Computed values

HSE06 run on baddeleyite (zirconium dioxide), Al(Zr)-C(O) associate, charge 0, spin 1/2, on the O site with 3 Zr at a mean 2.09 Å, about C1 symmetry, nucleus: Zr with 7 O at 2.06 to 2.29 Å and 1 C at 2.78 Å, 2.78 Å from the atom with the most spin (remark: this charge is never the stable one; the isotropic part lacks core polarization) finished: axial ⁹¹Zr hyperfine coupling b (A∥ = a + 2b) = -2.58 MHz
PBEsol on HSE06 geometries run on ordered Hf₀.₅Zr₀.₅O₂ (Pc, no. 7), S(O) center, polar orthorhombic phase, Hf and Zr in alternate (001) planes, charge +3, spin 1/2, on the O site with 2 Hf and 1 Zr at a mean 2.11 Å, about C1 symmetry, nucleus: Zr with 7 O at 1.97 to 2.37 Å, 4.38 Å from the atom with the most spin (remark: this charge is never the stable one; the isotropic part lacks core polarization) finished: axial ⁹¹Zr hyperfine coupling b (A∥ = a + 2b) = -4.84 MHz